{"formula": "Mn3Fe9NiPt2", "sg": "Cm", "xc": "r2SCAN", "magnetization M [μB per atom]": 2.5}
{"formula": "CuV3O8", "sg": "C2/m", "xc": "r2SCAN", "remark": "doubtful: the result may have an error that comes from the set-up or the analysis", "magnetization M [μB per atom]": 0.0}
{"formula": "VZr2Pt2S10", "sg": "P-3m1", "xc": "HSE06+D3(BJ)", "magnetization M [μB per atom]": 0.1}
{"formula": "YInMn2O7", "sg": "Imma", "xc": "HSE06", "magnetization M [μB per atom]": 0.5}